Calculated properties

Crystal  Case  Method  Remark  log10 of the equilibrium site occupancy (fraction of sites) by the intact molecule at 400 °C, neglecting reactions
amorphous SiO2 with 4.1 OH per nm²  MoO2Cl2 adsorbed on a full inhibitor layer of butanoic acid (bound by nPrCOOH + OH* → C4H7O2* + H2O; 3.4 per nm²), 1.45 nm² cell, gas at 10 Pa  transition-state theory on rev-vdW-DF2//r²SCAN+rVV10  not checked against measurements; one patch of a glass that a learned potential made; the slab has a lower form; with estimated vibrations  -9.2
bare Pt(111) slab  MoO2Cl2 adsorbed on a full inhibitor layer of butanethiol (bound by BuSH → C4H9S* + ½ H2; 5.4 per nm²), less one molecule per cell,, 1.67 nm² cell, gas at 10 Pa  transition-state theory on optB88-vdW//r²SCAN+rVV10  not checked against measurements; it binds more strongly between the inhibitors; rates may be too high at low temperature; the adsorbed precursor is ionized, so this holds only at about one per cell; with estimated vibrations  -3.8